{"compound": "clean MgO(100)", "system": "reaction AlMe3 → AlMe2* + Me* (dissociative adsorption), A = 1.41 nm² per surface cell", "method": "r2SCAN+rVV10", "Bader charge of the reacting Mg atom at the transition state [e]": 1.73, "Bader charge of the reacting O atom at the transition state [e]": -1.77, "Bader charge of the reacting Al atom at the transition state [e]": 2.42, "Bader charge of the reacting C atom at the transition state [e]": -0.57}